| formula | case | theory | remark | defect formation energy E^f for a mid-gap Fermi level [eV] |
|---|---|---|---|---|
| beta-potassium bismuth disulfide | $\mathrm{S_{i}}$ defect, defect formation energy minimized over growth conditions | r²SCAN+rVV10 with HSE06 band edges | further charges may be stable | 1.42 |
| enargite Cu$_{3}$AsS$_{4}$ | $\mathrm{Mg_{Cu}}$ defect, under growth conditions most conducive to the defect, on the 2a site at (0, 0.16, 0) | r²SCAN with HSE06 band edges | further charges may be stable | 0.90 |